Simulation summary

At the r2SCAN+rVV10 level, a vacuum-separated HfO2 (-111) slab containing 6 cation layers and constructed from the monoclinic structure (space group P21/c) (bare, doped with 1 Ta for Hf and 1 N for O per 44 Å² cell, dopants in the outermost cation layer) (remark: not checked against measurements) shows a mean Ta ECoN of 5.6, a mean distance from Ta to its bonded neighbours of 2.014 Å, a mean Bader charge qB of tantalum of 2.80 e, a mean number of cations bound to N of 4, a mean distance from N to its bonded neighbours of 2.130 Å and a mean Bader charge qB of nitrogen of -1.59 e.